LAK on r2SCAN geometries run on amorphous oxide with a metal composition of In:Ga:Zn = 1:3:6, In atom (bonded to 5 O; 3.75 Å from the defect) at an O vacancy (charge 0; the missing O was bonded to 1 Ga and 3 Zn; nearest metals Ga at 1.6 Å, Zn at 1.7 Å, Zn at 1.8 Å, Zn at 2.7 Å and Zn at 3.0 Å) (remark: such values missed their lab check, which had only other elements; a learned potential made the glass) finished: ¹¹⁵In quadrupolar coupling constant C_Q = 250 MHz
CCSD(T)//PBE0-D3(BJ) run on gas-phase reaction RhO2 → RhO + O (remark: not checked against measurements; a large T1 diagnostic; the program warned about an electronic state) finished: Δ_rH(298 K) = 447.3 kJ mol⁻¹
PBEsol on r2SCAN geometries run on Ru2Al3 [I4/mmm, no. 139], Sn diffusion by exchange with a vacancy, starting from Sn on Ru's site and a vacancy of Ru, whose lowest pair has Sn moved to Al's site (remark: not checked against measurements; an upper bound; activation energies built on it missed their lab check) finished: activation energy for migration within the (001) plane = 3.57 eV, E_m (3D), upper bound = 6.50 eV, energy of the highest solute–vacancy exchange transition state above the lowest-energy solute–vacancy pair = 2.56 eV
DFT-r2SCAN run on NbB2 (niobium diboride) [P6/mmm, no. 191], migration of the Ta interstitial finished: QTAIM charge of Ta in the ground-state configuration = 0.90 e, magnetic moment of the tantalum atom in the minimum-energy configuration = 0 Bohr magnetons, ΔV_rel (ground state) = 30.0 Å³, nearest tantalum-boron separation in the lowest-energy state = 2.23 Å, nearest tantalum-niobium separation in the lowest-energy state = 2.56 Å